DFT-HSE06 run on InAlP₂ in P-4m2, interstitial chlorine atom (Clᵢ) finished: closest chlorine–phosphorus distance, charge state +1 = 2.17 Å, closest chlorine–aluminum distance, charge state 0 = 2.14 Å, closest chlorine–aluminum distance, charge state -1 = 2.33 Å